According to r²SCAN+rVV10, wurtzite ZnO with Be on 25% of the cation sites (stress-free, one quasi-random Zn36Be12O48 cell, single domain) (remark: not checked against measurements; functionals disagree widely) has a piezoelectric constant e33 of 1.13 C/m². According to DFT-LDA, wurtzite-type AlN with yttrium substituted on 25% of the cation sites (unstressed single-domain crystal, disorder represented by a single Al36Y12N48 quasirandom cell) (remark: not checked against measurements) has a piezoelectric constant e33 of 2.13 C/m², a piezoelectric constant e31 of -0.83 C/m², a piezoelectric constant e15 of -0.45 C/m² and a piezoelectric constant e31,f of a clamped film of -1.88 C/m².